Calculated properties

a learned potential, on slabs that it relaxed and DFT didn't predicts that AlSrSi [P63/mmc, #194] has a mean surface energy of the equilibrium shape, from slabs that a learned potential relaxed and DFT didn't of 0.81 J/m², a share of the equilibrium shape on its main form of face, from slabs that a learned potential relaxed and DFT didn't of 91 %, a flatness of the equilibrium shape, from slabs that a learned potential relaxed and DFT didn't of 1.09, an elongation of the equilibrium shape, from slabs that a learned potential relaxed and DFT didn't of 1 and a sphericity of the equilibrium shape, from slabs that a learned potential relaxed and DFT didn't of 0.91.